With DD-PBE0 on HSE06 geometries, we obtain for a N substitutional on O paired with a N substitutional on O in monoclinic zirconium oxide (space group P2<sub>1</sub>/c) (charge +3, spin 1/2, on the O site with 3 Zr at a mean 2.09 Å and the O site with 3 Zr at a mean 2.09 Å, about C1 symmetry, nucleus: Zr with 6 O at 2.04 to 2.26 Å and 1 N at 2.49 Å, 2.49 Å from the atom with the most spin) (remark: the isotropic part is numerically unsure by about 3 MHz; the isotropic part lacks core polarization) an isotropic ⁹¹Zr hyperfine coupling a of -12.6 MHz.